{"compound": "reaction RhCp(CO)2* → Rh(cyclo[CCHCHCHCH])(CO)2* + H* on Rh(111) precovered with 1.3 (Cp) per nm²", "system": "1.57 nm² of surface per periodic cell", "method": "harmonic transition-state theory on r²SCAN+rVV10//rev-vdW-DF2", "remark": "the same calculation in rev-vdW-DF2 missed its lab check on clean surfaces' barriers; it may split as it lands; the barrier may be too high, as the path starts above the reactants' lowest state; the slab's lower magnetic state isn't used; may be too fast, as any rise to the separated fragments isn't counted", "log10 of the forward rate constant in s⁻¹ at 200 °C": 8.8, "log10 of the forward rate constant in s⁻¹ at 300 °C": 9.5, "log10 of the forward rate constant in s⁻¹ at 400 °C": 10.0}
{"compound": "wurtzite GaN", "system": "nickel at an interstitial site, +2 charge state, spin-1, near-C_3v symmetry", "method": "r²SCAN on HSE06 geometries", "combined contribution of all gallium atoms to the net spin magnetisation [electrons]": 0.06, "combined contribution of all nitrogen atoms to the net spin magnetisation [electrons]": 0.53, "combined contribution of all nickel atoms to the net spin magnetisation [electrons]": 1.41}
{"compound": "Al(C2H5)F2(a) → Al(C2H5)F(a) + F(a) on IrAl(110)-Al/Ir", "method": "rev-vdW-DF2", "remark": "this method puts whole depositions too far uphill", "surface reaction energy ΔE, each adsorbate in its own cell [eV]": 0.69}
{"compound": "gas-phase dissociative electron attachment e⁻ + SnMe3(vinyl) → SnMe3⁻ + C2H3", "method": "ωB97M-V//ωB97X-D3(BJ)", "remark": "not checked against measurements", "thermodynamic threshold energy at 0 K [eV]": 1.75}